| Formula | Theory | Remark | Result |
|---|---|---|---|
| crystalline Ti₃ScN₄ on a-HfSiO₄ | r²SCAN with HSE06 band edges | a learned potential made the glass; doubtful | barrier height Φ_Bp 4.913 eV |
| I4/mmm Sr2TiO4(110) on P63/mmc AgCoO2(10-10) | r²SCAN+rVV10 with HSE06 band edges | - | valence band lineup (Sr₂TiO₄ measured from AgCoO₂) -0.54 eV; conduction band lineup (Sr₂TiO₄ measured from AgCoO₂) 0.20 eV |
| Si covered by a-Hf₀.₆Al₀.₄O₁.₈ | dielectric-dependent PBE0 | a learned potential made the glass; this method failed its lab check | computed band gap of the dielectric 6.584 eV |
| hexagonal Os (0001) grown on orthorhombic GeSe (100) | r²SCAN+rVV10 | this method failed a lab check: work of separation | ideal work of separation (W_sep) 1.92 J/m² |